DFT results

formula & system & method & remark & result \\
\hline
fluorinated monoclinic HfO2(-111), with 18.3 F per nm² & recoil ejection of F from the surface, kick 25° from the outward normal at a random open azimuth to the F atom, which has 1 F-Hf bond to the surface and is outermost, 1.31 nm² cell at 0 K & RPBE on r2SCAN geometries & not checked against measurements & energy required to fully detach neutral F without re-optimisation of any atomic positions 6.79 eV \\
(2×1) Si(100) dimer surface with OH–dimer–H units, OH consistently on the same side of the row & recoil ejection of Si from the surface, kick along the outward normal to the Si atom, which has 4 Si-Si bonds to the surface and lies 3.26 Å below the highest atom, 1.18 nm² cell at 0 K & HSE06 on r2SCAN geometries & the same calculation in r2SCAN missed its lab check on differences between elements' cohesive energies & energy required to fully detach neutral Si without re-optimisation of any atomic positions 9.18 eV \\